Computed values

a-InGaZnO4 model prepared by cooling at 270 K/ps, H atom (neighbours In at 1.90 Å (which has 5 O), In at 1.93 Å (4 O); nearest O at 2.42 and 2.45 Å) at interstitial H (charge -1; as H on metal; nearest metals In at 1.9 Å, In at 1.9 Å, Zn at 2.9 Å, Ga at 3.1 Å and Zn at 3.7 Å) by LAK on r2SCAN geometries (remark: such values missed their lab check, which had only other elements; a learned potential made the glass; usually not the lowest form at this charge) → ²H quadrupole coupling constant C_Q 0.051 MHz, η (EFG) 0.35